formula & symmetry & case & expt. & functional & result \\
\hline
Mn$_2$Mo$_3$O$_8$ (manganese molybdenum oxide) & #160 & - & - & r2SCAN+U & theoretical minimum direct band gap 1.74 eV \\
CsCl-type BrRb & - & start: r²SCAN & BrRb (rocksalt, Fm-3m): band gap 7.4 eV & G0W0 from r2SCAN & lowest direct QP gap from one-shot GW starting from r2SCAN 7.28 eV; lowest direct bandgap relative to the fundamental bandgap (one-shot GW from r2SCAN) 0.16 eV \\
BaMg$_4$PbSb$_2$ (barium magnesium lead antimonide) & #123 & - & - & HSEsol & theoretical electronic band gap 0.3 eV \\
CsYF$_4$ (cesium yttrium fluoride) & #63 & - & - & r2SCAN & formation energy per atom -3.9 eV atom⁻¹ \\
YTi$_3$N$_5$ (yttrium titanium nitride) & #8 & - & - & r2SCAN & magnetization M 0.0 μB per atom \\
Li$_2$FeF$_4$ (lithium iron fluoride) & #12 & - & - & r2SCAN+U & density ρ 3.24 g cm⁻³; energy relative to the most stable decomposition products 106 meV per atom \\
AlF$_3$ (aluminum fluoride) & #213 & - & AlF3 (R-3c): band gap 11.0 eV (approximate value) & r2SCAN & theoretical minimum direct band gap 8.32 eV \\
post-perovskite CaO$_3$Rh & - & - & - & r2SCANh & magnetization M 0.0 μB per atom \\